DFT results

Formula & Symmetry & System & Theory & Result \\
\hline
Ir$_{2}$Se$_{4}$Zn & Fd$\bar{3}$m & - & r2SCAN meta-GGA & D$_{calc}$ 8.79 g cm⁻³; decomposition energy (negative if stable) 25 meV atom⁻¹; cohesive energy 4.18 eV atom⁻¹ \\
As$_{2}$MnO$_{4}$ & P2$_{1}$ & double counting: following, kelvin: 600 & PBEsol+DMFT at 600 K & proportion of states on the magnetic ions at the poorer edge of the DMFT band gap, defined as 0 if the gap is absent or set by a broad band 1 %; average long-lived magnetic moment of the Mn atoms from DMFT 4.8 Bohr magnetons \\